Simulation summary

* amorphous In-Zn oxide (In:Zn = 2:1), O atom (bonded to 3 In and 1 Zn; 3.35 Å from the defect) at interstitial H (charge +1; as a hydroxyl; nearest metals Zn at 2.4 Å, In at 2.6 Å, In at 2.8 Å, In at 2.9 Å and In at 3.0 Å): HSE06 on r²SCAN geometries (remark: such values missed their lab check; a learned potential made the glass; the structure isn't a minimum in HSE06) nuclear quadrupole coupling constant C_Q of ¹⁷O 3.59 MHz
* amorphous oxide with a metal composition of In:Ga:Zn = 2:1:1, O atom (bonded to 2 In and 1 Zn; 2.98 Å from the defect) at an O vacancy holding one H (charge -1; as H on metal; the missing O was bonded to 3 In and 1 Zn; nearest metals Zn at 1.7 Å, In at 1.9 Å, In at 2.0 Å, In at 2.4 Å and Ga at 3.7 Å): LAK on r²SCAN geometries (remark: such values missed their lab check; a learned potential made the glass; it may ionize in a larger cell; metals trap two of the electrons, and in HSE06 such forms are almost never as stable as charge +1) nuclear quadrupole coupling constant C_Q of ¹⁷O 2.85 MHz
* amorphous In-Ga-Zn oxide (In:Ga:Zn = 3:2:1), O atom (bonded to 2 In, 1 Ga and 1 Zn; 3.40 Å from the defect) at an O vacancy holding two H (charge 0; as two H on metals; the missing O was bonded to 2 In and 2 Ga; nearest metals Ga at 1.6 Å, Ga at 1.9 Å, In at 2.9 Å, In at 3.4 Å and In at 3.5 Å): HSE06 on r²SCAN geometries (remark: such values missed their lab check; a learned potential made the glass; includes a lasting rearrangement of the glass) nuclear quadrupole coupling constant C_Q of ¹⁷O 2.11 MHz
* amorphous oxide with a metal composition of In:Ga:Zn = 3:1:1, O atom (bonded to 3 In; 3.73 Å from the defect) at interstitial H (charge +1; as a hydroxyl; nearest metals In at 2.6 Å, Ga at 2.7 Å, In at 2.7 Å, In at 2.9 Å and In at 3.0 Å): DFT-r2SCAN (remark: such values missed their lab check; a learned potential made the glass) nuclear quadrupole coupling constant C_Q of ¹⁷O -3.73 MHz, ηQ 0.49
* amorphous indium-gallium oxide (1:5 In:Ga), O atom (bonded to 1 In and 2 Ga at 1.82 to 2.21 Å) (the 3rd highest in coupling of 3 such), defect-free, quenched sample 6: HSE06 on r²SCAN geometries (remark: such values missed their lab check; a learned potential made the glass) nuclear quadrupole coupling constant C_Q of ¹⁷O 4.42 MHz
* InGaZnO4 quenched into the amorphous state at 3 K ps⁻¹, O atom (bonded to 1 In, 1 Ga and 1 Zn; 2.58 Å from the defect) at interstitial H (charge -1; as H on metal; nearest metals Ga at 1.8 Å, In at 1.9 Å, Ga at 2.6 Å, In at 2.8 Å and Zn at 3.5 Å): LAK on r²SCAN geometries (remark: such values missed their lab check; a learned potential made the glass; usually not the lowest form at this charge; includes a lasting rearrangement of the glass) nuclear quadrupole coupling constant C_Q of ¹⁷O 4.41 MHz
* amorphous In-Zn oxide (In:Zn = 1:2), O atom (bonded to 1 In and 3 Zn; 2.44 Å from the defect) at interstitial H (charge +1; as a hydroxyl; nearest metals Zn at 2.3 Å, Zn at 2.5 Å, Zn at 2.5 Å, In at 2.6 Å and Zn at 2.7 Å): LAK on r²SCAN geometries (remark: such values missed their lab check; a learned potential made the glass) nuclear quadrupole coupling constant C_Q of ¹⁷O 3.55 MHz
* amorphous oxide with a metal composition of In:Ga:Zn = 1:1:2, O atom (bonded to 1 In and 2 Zn at 1.89 to 2.13 Å), defect-free, quenched sample 8: DFT-r2SCAN (remark: such values missed their lab check; a learned potential made the glass) nuclear quadrupole coupling constant C_Q of ¹⁷O -2.79 MHz, ηQ 0.58
* amorphous Ga-Zn oxide (Ga:Zn = 1:2), O atom (bonded to 1 Ga and 2 Zn at 1.88 to 1.91 Å), defect-free, quenched sample 5: DFT-r2SCAN (remark: such values missed their lab check; a learned potential made the glass) nuclear quadrupole coupling constant C_Q of ¹⁷O 4.94 MHz, ηQ 0.29
* amorphous gallium-zinc oxide (1:5 Ga:Zn), O atom (bonded to 4 Zn; 3.04 Å from the defect) at interstitial H (charge -1; as H on metal; nearest metals Zn at 1.7 Å, Zn at 1.7 Å, Ga at 2.9 Å, Zn at 3.2 Å and Zn at 3.2 Å): HSE06 on r²SCAN geometries (remark: such values missed their lab check; a learned potential made the glass; usually not the lowest form at this charge) nuclear quadrupole coupling constant C_Q of ¹⁷O 2.55 MHz
* amorphous oxide with a metal composition of In:Ga:Zn = 2:1:2, O atom (bonded to 2 In and 1 Ga at 1.85 to 2.25 Å), defect-free, quenched sample 7: DFT-r2SCAN (remark: such values missed their lab check; a learned potential made the glass) nuclear quadrupole coupling constant C_Q of ¹⁷O 4.59 MHz, ηQ 0.49
* amorphous Ga2O3, O atom (bonded to 3 Ga; 2.77 Å from the defect) at an O vacancy (charge +2; the missing O was bonded to 3 Ga; nearest metals Ga at 1.6 Å, Ga at 2.0 Å, Ga at 2.1 Å, Ga at 3.6 Å and Ga at 3.6 Å): HSE06 on r²SCAN geometries (remark: such values missed their lab check; a learned potential made the glass; includes a lasting rearrangement of the glass) nuclear quadrupole coupling constant C_Q of ¹⁷O 5.63 MHz